First-principles data

crystal  system  method  remark  Zn 2p binding energy relative to the average for zinc in the defect-free film [eV]
amorphous InGaZnO4 (cooled at 3 K/ps)  Zn atom (with a share of the trapped electrons; neighbours O at 2.06 and 2.08 Å; nearest metal Zn at 2.53 Å; 1.34 Å from the defect) at an O vacancy holding one H (charge -1; as H on metal; the missing O was bonded to 2 Ga and 2 Zn; nearest metals Zn at 1.3 Å, Zn at 1.6 Å, Ga at 2.3 Å, In at 2.8 Å and Ga at 3.2 Å)  HSE06 ΔSCF on r2SCAN geometries  not checked against measurements; a learned potential made the glass; it may ionize in a larger cell; metals trap two of the electrons, and in HSE06 such forms are almost never as stable as charge +1; without the cell's charged background, about 0.2 eV higher per unit of positive charge  -0.07